formula  symmetry  system  method  remark  result
Y8Ru12SiGe19  C2  -  HSE06  -  computed gap between filled and empty levels 0.000 eV
β-moly disilicide  P6222  Sn-for-Si substitution (SnSi), 1 in every 18 substituted  WC  -  computed gap between filled and empty levels 0.000 eV
In4Ga3As6Sb  Cm  Se-for-As substitution (SeAs) (site 2 of 6), 1 in every 18 substituted  LDA  -  computed gap between filled and empty levels 0.000 eV
In2Ga4AlSb7  Imm2  Te-for-Sb substitution (TeSb) (next to 1 Ga and 3 In), 1 in every 14 substituted  LDA  -  computed gap between filled and empty levels 0.000 eV
MgMnIn4S8  R3m  -  SCAN+rVV10  not the ground state  computed gap between filled and empty levels 0.194 eV
SbVO4  I41md  neutral vanadium-site vacancy (v_V), 24-atom simulation cell  HSE06  -  computed gap between filled and empty levels 2.179 eV; net spin moment of the cell 3 μB; largest spin moment on one atom 0.888 μB
Rb5AgO2Te  P4/mmm  Pb-for-Ag substitution (PbAg), 1 in every 4 substituted  HSE06  -  computed gap between filled and empty levels 1.062 eV; net spin moment of the cell 1 μB; largest spin moment on one atom 0.060 μB
tetragonal palladium monosulfide  -  Au-for-Pd substitution (AuPd) (site 2 of 3), 1 in every 16 substituted  MS1  -  computed gap between filled and empty levels 0.000 eV
SnGe4Si  Cm  neutral Ge-on-Sn antisite (next to 2 Ge and 2 Si), 36-atom cell  PBEsol  -  computed gap between filled and empty levels 0.000 eV
MgCdSSe  P3m1  Sb substituting for S (site 3 of 3), 1 in 9  LDA  -  computed gap between filled and empty levels 0.000 eV
Ge2Si  P-3m1  P-for-Ge substitution (PGe) (site 1 of 4), 1 in every 24 substituted  GFN1-xTB (tight binding)  -  computed gap between filled and empty levels 0.000 eV
Al6NP4As  Pm  neutral P vacancy (site 1 of 4), 24-atom cell  LDA  -  computed gap between filled and empty levels 0.000 eV